## the gas-phase dissociative ionization e⁻ + AlMe3(thf) → AlMe3⁺ + THF + 2 e⁻, thf: tetrahydrofuran
r²SCAN-D4//ωB97X-D3(BJ) results
remark: not checked against measurements
thermochemical threshold energy at 0 K: 9.63 eV

## dissociative ionization of gaseous SbHF<sub>2</sub> into SbF<sub>2</sub> + H⁺ + 2 e⁻ by electron impact
CCSD(T)//ωB97X-D3(BJ) results
remark: not checked against measurements
thermochemical threshold energy at 0 K: 16.32 eV

## gas-phase electron-impact dissociative ionization e + CHCl → CH⁺ + Cl + 2e
CCSD(T)//ωB97X-D3(BJ) results
remark: a ground state's spin is unsure; spin-contaminated
thermochemical threshold energy at 0 K: 14.53 eV

## the gas-phase dissociative electron attachment e⁻ + Hf(MeCp)2Me(OMe) → Hf(MeCp)2(OMe)⁻ + CH3
PBE0-D3(BJ)//ωB97X-D3(BJ) results
remark: not checked against measurements
thermochemical threshold energy at 0 K: 2.64 eV

## dissociative ionization of gaseous RuI<sub>2</sub> into RuI + I⁺ + 2 e⁻ by electron impact
ωB97M-V//ωB97X-D3(BJ) results
remark: not checked against measurements; includes a large, rough spin-orbit shift
thermochemical threshold energy at 0 K: 12.79 eV

## dissociative ionization of gaseous CI<sub>2</sub> into CI + I⁺ + 2 e⁻ by electron impact
ωB97M-V//ωB97X-D3(BJ) results
thermochemical threshold energy at 0 K: 12.32 eV

## gas-phase dissociative electron attachment e⁻ + AlMe(NHMe) → AlMe + NHMe⁻
ωB97M-V//ωB97X-D3(BJ) results
remark: not checked against measurements
thermochemical threshold energy at 0 K: 2.12 eV

## gas-phase dissociative electron attachment e⁻ + RuMe → Ru⁻ + CH3
B2GP-PLYP-D3(BJ)//ωB97X-D3(BJ) results
remark: not checked against measurements; an atom's spin-orbit lowering may be too small
thermochemical threshold energy at 0 K: 1.36 eV

## gas-phase dissociative electron attachment e⁻ + i-C3F7CN → CF3CFCN⁻ + CF3, parent molecule: heptafluoroisobutyronitrile
ωB97M-V//ωB97X-D3(BJ) results
remark: not checked against measurements
thermochemical threshold energy at 0 K: 0.81 eV

## gas-phase ion-pair formation e⁻ + BH2(OtBu) → BH(OtBu)⁺ + H⁻ + e⁻
ωB97M-V//ωB97X-D3(BJ) results
remark: not checked against measurements
thermochemical threshold energy at 0 K: 9.30 eV

## NbFCl<sub>2</sub>⁻ formation by electron attachment to gas-phase NbF<sub>2</sub>Cl<sub>2</sub> with loss of a neutral fluorine atom
ωB97M-V//ωB97X-D3(BJ) results
remark: not checked against measurements
thermochemical threshold energy at 0 K: 3.80 eV

## the gas-phase dissociative ionization e⁻ + SeI2 → SeI + I⁺ + 2 e⁻
B2GP-PLYP-D3(BJ)//ωB97X-D3(BJ) results
remark: not checked against measurements
thermochemical threshold energy at 0 K: 11.78 eV

## polar dissociation of an isolated Ru(CO)<sub>3</sub>(NH<sub>3</sub>) molecule to Ru(CO)<sub>2</sub>(NH<sub>3</sub>)⁻ and CO⁺ by electron impact
ωB97M-V//ωB97X-D3(BJ) results
remark: not checked against measurements
thermochemical threshold energy at 0 K: 15.30 eV

## gas-phase DEA channel Mo(C<sub>2</sub>H<sub>4</sub>) + e⁻ → Mo⁻ + C<sub>2</sub>H<sub>4</sub>
ωB97M-V//ωB97X-D3(BJ) results
remark: not checked against measurements
thermochemical threshold energy at 0 K: 0.09 eV

## gas-phase ion-pair formation e⁻ + InCl2(OPh) → InCl2⁻ + OPh⁺ + e⁻
B2GP-PLYP-D3(BJ)//ωB97X-D3(BJ) results
remark: not checked against measurements
thermochemical threshold energy at 0 K: 7.47 eV

## gas-phase dissociative electron attachment e⁻ + Et2O → CH3CHOCH2CH3⁻ + H, parent molecule: diethyl ether
PBE0-D3(BJ)//ωB97X-D3(BJ) results
remark: not checked against measurements
thermochemical threshold energy at 0 K: 4.20 eV

## AsF<sub>2</sub>⁻ formation by electron attachment to gas-phase AsHF<sub>2</sub> with loss of a neutral hydrogen atom
ωB97M-V//ωB97X-D3(BJ) results
remark: not checked against measurements
thermochemical threshold energy at 0 K: 1.66 eV

## gas-phase dissociative ionization e⁻ + Ti(iPr)Cl3 → Ti(iPr)Cl2⁺ + Cl + 2 e⁻
ωB97M-V//ωB97X-D3(BJ) results
remark: not checked against measurements
thermochemical threshold energy at 0 K: 11.67 eV

## polar dissociation of an isolated AlCl(PH<sub>3</sub>) molecule to AlCl⁻ and PH<sub>3</sub>⁺ by electron impact
r²SCAN-D4//ωB97X-D3(BJ) results
remark: not checked against measurements
thermochemical threshold energy at 0 K: 9.48 eV

## the gas-phase dissociative electron attachment e⁻ + phenol → Ph⁻ + OH
CCSD(T)//ωB97X-D3(BJ) results
remark: not checked against measurements
thermochemical threshold energy at 0 K: 3.61 eV

## gas-phase dissociative ionization e⁻ + BCl2(NMe3) → BCl(NMe3)⁺ + Cl + 2 e⁻
ωB97M-V//ωB97X-D3(BJ) results
remark: not checked against measurements
thermochemical threshold energy at 0 K: 10.36 eV

## gas-phase reaction e + LaCl<sub>3</sub>(OH<sub>2</sub>) → H<sub>2</sub>O⁺ + LaCl<sub>3</sub> + 2e
r²SCAN-D4//ωB97X-D3(BJ) results
remark: not checked against measurements
thermochemical threshold energy at 0 K: 13.33 eV

## gas-phase DEA channel Zr(SH) + e⁻ → Zr⁻ + SH
B2GP-PLYP-D3(BJ)//ωB97X-D3(BJ) results
remark: not checked against measurements; a ground state's spin is unsure; an atom's spin-orbit lowering may be too small; the neutral has a lower form
thermochemical threshold energy at 0 K: 3.26 eV

## ReO<sub>2</sub>⁻ formation by electron attachment to gas-phase ReO<sub>3</sub> with loss of a neutral oxygen atom
PBE0-D3(BJ)//ωB97X-D3(BJ) results
remark: not checked against measurements
thermochemical threshold energy at 0 K: 4.03 eV

## W(C<sub>6</sub>H<sub>6</sub>)⁻ + C<sub>6</sub>H<sub>6</sub> channel of dissociative attachment to W(C<sub>6</sub>H<sub>6</sub>)<sub>2</sub> in the gas phase
r²SCAN-D4//ωB97X-D3(BJ) results
remark: not checked against measurements; a ground state's spin is unsure
thermochemical threshold energy at 0 K: 3.17 eV

## the gas-phase dissociative electron attachment e⁻ + TiF4(CO) → TiF4⁻ + CO
r²SCAN-D4//ωB97X-D3(BJ) results
remark: not checked against measurements
thermochemical threshold energy at 0 K: -1.01 eV

## dissociative ionization of gaseous SeOCl<sub>2</sub> into SeOCl + Cl⁺ + 2 e⁻ by electron impact
B2GP-PLYP-D3(BJ)//ωB97X-D3(BJ) results
remark: not checked against measurements
thermochemical threshold energy at 0 K: 15.06 eV

## the gas-phase dissociative electron attachment e⁻ + Ni(acac) → Ni⁻ + acac, acac: acetylacetonato
B2GP-PLYP-D3(BJ)//ωB97X-D3(BJ) results
remark: not checked against measurements
thermochemical threshold energy at 0 K: 3.18 eV

## dissociative ionization of gaseous OsH<sub>2</sub> into OsH + H⁺ + 2 e⁻ by electron impact
B2GP-PLYP-D3(BJ)//ωB97X-D3(BJ) results
remark: not checked against measurements
thermochemical threshold energy at 0 K: 16.30 eV

## electron-induced dipolar dissociation of gaseous CF<sub>3</sub>CHO into H⁻ and CF<sub>3</sub>CO⁺, parent molecule: trifluoroacetaldehyde
PBE0-D3(BJ)//ωB97X-D3(BJ) results
remark: not checked against measurements
thermochemical threshold energy at 0 K: 11.92 eV

## gas-phase dissociative ionization e⁻ + LaHEt2 → LaEt2 + H⁺ + 2 e⁻
r²SCAN-D4//ωB97X-D3(BJ) results
remark: not checked against measurements
thermochemical threshold energy at 0 K: 16.51 eV

## loss of Cl⁻ from SiCl<sub>2</sub>Br on gas-phase electron attachment to leave neutral SiClBr
PBE0-D3(BJ)//ωB97X-D3(BJ) results
remark: not checked against measurements
thermochemical threshold energy at 0 K: -0.52 eV